Computed values

| Compound | Symmetry | System | Method | Result |
|---|---|---|---|---|
| K5AgSe3 | P-62m, No. 189 | - | revPBE+D3(BJ) | cell volume per atom 34.3 Å3/atom |
| HfSnGe2O8 | P2/m, No. 10 | - | GGA-PBEsol | cell volume per atom 10.9 Å3/atom |
| GeSi2N4 | Pm, No. 6 | (001) biaxial strain, ε∥ = +2%, ε⊥ = 0 | HSE06@PBE | computed Eg (direct) 4.538 eV |
| Cu2InGaO4 | P-3m1, No. 164 | - | HSE03 | computed bandgap 1.44 eV |